r2SCAN run on SiC [P63mc], Ti on Si's site at the Si core of the basal 90° Shockley partial, 4H polytype, Burgers vector 1/3⟨1-100⟩, line along ⟨11-20⟩, glide plane (0001), core structure: glide set, with the single-period reconstruction, one defect per 12.3 Å of line finished: distance from Ti to its nearest atom (in the bulk, charge 0) = 2 Å, Löwdin charge of Ti (in the bulk, charge 0) = 1.18 e, relaxation volume (in the bulk, charge 0) = 5.3 Å³
PBEsol run on copper [#225], titanium replacing copper at the 60-degree (1/2)⟨110⟩ dislocation, Burgers vector 1/2⟨110⟩, line along ⟨110⟩, glide plane (111), one defect per 7.6 Å of line finished: distance from Ti to its nearest atom (in the bulk) = 2.54 Å, Löwdin charge of Ti (in the bulk) = -0.13 e
PBEsol run on molybdenum [#229], titanium on the molybdenum site at a pure edge dislocation with Burgers vector along ⟨100⟩, Burgers vector ⟨100⟩, line along ⟨011⟩, glide plane (011), one defect per 8.9 Å of line finished: distance from Ti to its nearest atom (at the core) = 2.51 Å, Löwdin charge of Ti (at the core) = 0.36 e, distance of its best site from the core's centre = 1.6 Å, excess Voronoi volume of its best site in the clean core = 23.7 %